Calculations on a pair made of sulfur incorporated on the phosphorus sublattice and oxygen incorporated on the phosphorus sublattice in InP (indium(III) phosphide) (charge +1, spin 1/2, about Cs symmetry, nucleus: In with 4 P at 2.55 to 2.58 Å, 4.39 Å from the atom with the most spin, mean of 2 alike) with PBEsol on HSE06 geometries (remark: this charge is never the stable one; the isotropic part lacks core polarization) yield a ¹¹⁵In isotropic hyperfine constant of 99.6 MHz and an axial component of the ¹¹⁵In hyperfine tensor, (A∥ − a_iso)/2 of 3.94 MHz. With HSE06 hybrid DFT, we obtain for molybdenum incorporated on the indium sublattice in bixbyite indium(III) oxide (charge +2, spin 1/2, on the In site with 6 O at a mean 2.19 Å, about C2 symmetry, nucleus: In with 6 O at 2.14 to 2.42 Å, 3.43 Å from the atom with the most spin, mean of 2 alike) (remark: the isotropic part lacks core polarization) a ¹¹⁵In isotropic hyperfine constant of 56.2 MHz and an axial component of the ¹¹⁵In hyperfine tensor, (A∥ − a_iso)/2 of 0.97 MHz. With r2SCAN on HSE06 geometries, we obtain for osmium incorporated on the gallium sublattice in InGaZnO4 (IGZO) (P2/m) (Ga and Zn ordered in rows, charge 0, spin 3/2, about Cs symmetry, nucleus: In with 6 O at 2.14 to 2.24 Å, 3.63 Å from the atom with the most spin, mean of 2 alike) (remark: rough, as it's sensitive to the k-mesh; the isotropic part lacks core polarization) a ¹¹⁵In isotropic hyperfine constant of 16.8 MHz and an axial component of the ¹¹⁵In hyperfine tensor, (A∥ − a_iso)/2 of 1.03 MHz. Calculations on a pair made of lutetium incorporated on the hafnium sublattice and indium incorporated on the hafnium sublattice in baddeleyite-type hafnia (charge -1, spin 1/2, about C1 symmetry, nucleus: In with 7 O at 2.11 to 2.38 Å, part of the defect, 2.28 Å from the atom with the most spin) with r2SCAN on HSE06 geometries (remark: this charge is never the stable one; the isotropic part lacks core polarization) yield a ¹¹⁵In isotropic hyperfine constant of -60.9 MHz and an axial component of the ¹¹⁵In hyperfine tensor, (A∥ − a_iso)/2 of -1.12 MHz.